First-principles data

Q: What does rVV10 give for orthorhombic AgCNO (Cmcm, No. 63) ((100) in-plane biaxial strain of -1%)?
A: The lowest q = 0 optical phonon frequency ν_opt (minus sign if imaginary) is 19.66 1/cm.

Task: estimate the HSE06+D3(BJ) result for vulcanite CuTe (Pmmn).
Answer: lowest q = 0 optical phonon frequency ν_opt (minus sign if imaginary) 69.44 1/cm